{"formula": "KGdPdO3", "sg": "C2/m", "case": "(001) surface, ending in K over O", "xc": "r2SCAN", "E_surf [J/m^2]": 0.5}
{"formula": "rutile-type CoF2", "case": "(101)-oriented surface, F termination above Co", "xc": "r2SCAN+U", "E_surf [J/m^2]": 0.7}